First-principles data

formula & theory & result \\
\hline
YSi2(001) (I41/amd) on TmAu(100) (Pm-3m) & r2SCAN+rVV10 & work of separation 2.85 J/m²; shortest distance across 2.71 Å; contact potential 0.811 eV \\
RbTbSe2(0001) (R-3m) on HfO2(111) (Fm-3m) & r2SCAN+rVV10 & work of separation 0.205 J/m²; shortest distance across 2.96 Å; interface dipole -1.25 eV \\